CaH<sub>2</sub>Cl<sub>6</sub> (C2/c) | r²SCAN+rVV10 | E<sub>f</sub> -1.21 eV per atom
Heusler Pd2MnAl (Fm-3m) | r²SCAN | E<sub>f</sub> -0.72 eV per atom
C<sub>28</sub>H<sub>20</sub>N<sub>2</sub> (P-1) | r²SCAN+rVV10 | E<sub>f</sub> 0.05 eV per atom
TiPd<sub>9</sub>Te<sub>2</sub> (P4/mmm) | r²SCAN | E<sub>f</sub> -0.34 eV per atom
LiCdZnF6 (P42nm) | r²SCAN | E<sub>f</sub> -2.36 eV per atom
CsRb<sub>2</sub>Sn<sub>2</sub>F<sub>7</sub> (C2/m) | r²SCAN | E<sub>f</sub> -2.68 eV per atom
C<sub>13</sub>H<sub>20</sub>Cl<sub>2</sub>N<sub>2</sub>Ru (Cc) | r²SCAN+rVV10 | E<sub>f</sub> -0.14 eV per atom
RuZn<sub>13</sub> (C2/m) | r²SCAN | E<sub>f</sub> -0.10 eV per atom
CsLaCuO<sub>3</sub> (C2/m) | r²SCAN | E<sub>f</sub> -2.17 eV per atom
Er<sub>3</sub>SiO<sub>4</sub>(SeO<sub>3</sub>)<sub>2</sub>F (Pnna) | r²SCAN | E<sub>f</sub> -2.86 eV per atom
LiCa2ScSe4 (P2/m) | r²SCAN | E<sub>f</sub> -2.02 eV per atom
Cs<sub>4</sub>La<sub>3</sub>AcTe<sub>8</sub> (R-3m) | r²SCAN+rVV10 | E<sub>f</sub> -1.76 eV per atom